Calculated properties

| crystal | symmetry | observed | method | result |
|---|---|---|---|---|
| ScNb3O6 (scandium niobium oxide) | P6_3/mcm | - | r2SCAN meta-GGA | net magnetic moment μ 0.00 μB/atom |
| Na4MoO5 | C2/m | - | r2SCAN+rVV10 | calculated energy gap 3.21 eV |
| Mn3Ni2Sb2 (manganese nickel antimonide) | P-4m2 | - | r2SCAN meta-GGA | formation energy from the elements -0.23 eV per atom |
| ScCrS3 (scandium chromium sulfide) | P6_322 | - | HSE06+D3 | maximum local magnetic moment 2.69 μ_B; μ_0M_s 0.00 T; energy by which FM order is favored over the best competing order -92 meV per magnetic atom |
| rhombohedral AlNdO3 | - | formation enthalpy = -1794.1 kJ/mol (perovskite, 298 K) | GGA-PBE | formation energy from the elements -3.22 eV per atom |
| BaPa2VN5 (barium protactinium vanadium nitride) | Immm | - | r2SCAN meta-GGA | net magnetic moment μ 0.00 μB/atom |
| Pb2CdF6 | Immm | - | r2SCAN meta-GGA | formation energy from the elements -2.52 eV per atom |
| Fe-Ru-Ir compound Fe8Ru3Ir5 | Pm-3m | - | r2SCAN meta-GGA | formation energy from the elements -0.12 eV per atom |
| PbCuFeS3 (lead copper iron sulfide) | Cc | - | r2SCAN meta-GGA | maximum local magnetic moment 3.37 μ_B; μ_0M_s 0.00 T; energy by which FM order is favored over the best competing order -282 meV per magnetic atom |
| Ca2AlTaO6 (calcium aluminum tantalum oxide) | P2_1/c | - | GGA-PBE | crystallographic density Dx 5.62 g/cc; decomposition energy ΔEd (compound minus competing phases) -9 meV/atom; E_coh 6.47 eV per atom |
| KSbP2O8 | R-3 | - | r2SCAN meta-GGA | bulk modulus 29 GPa |
| FeF3 | P6322 | - | HSE06 hybrid DFT | calculated energy gap 5.34 eV |
| Cu2SiSe3 | Cc | - | r2SCAN meta-GGA | calculated energy gap 0.69 eV |
| NaCuTe (sodium copper telluride) | Pnma | - | HSEsol | calculated energy gap 1.60 eV |
| Zr-Tl compound Zr5Tl3 | I4/mcm | - | r2SCAN meta-GGA | maximum local magnetic moment 0.47 μ_B; μ_0M_s 0.18 T; absolute DOS spin polarization at EF 2 %; energy by which FM order is favored over the best competing order 12 meV per magnetic atom |
| BiMn3Te2 (bismuth manganese telluride) | R-3m | - | r2SCAN meta-GGA | crystallographic density Dx 7.13 g/cc; E_coh 3.09 eV per atom; DOS at the Fermi level 0.20 per eV per atom |